DFT results

Calculations on SiCl4 on OCH3-functionalized α-cristobalite SiO2(101) (4.9 OCH3 per nm²) (coverage 0.61 × 10¹⁴ cm⁻², molecular state) with r²SCAN+rVV10 (remark: distant slab atoms move, so it may depend on the cell's size; at best metastable, as a reacted form is lower in r2SCAN+rVV10) yield a surface distortion energy of 0.14 eV, a molecular deformation energy on adsorption of 0.01 eV, an interaction energy of adsorbate and substrate frozen in their adsorbed geometries of -0.54 eV, a dispersion component of the adsorption energy from the nonlocal correlation functional of -0.37 eV, a change in zero-point energy upon adsorption of 0.01 eV and a top harmonic vibrational wavenumber of the adsorbate of 617 cm⁻¹.